W2S2SeTe in Cm, 2D sheet, 2 monolayers by r2SCAN -> conduction-band effective mass 0.44 m_e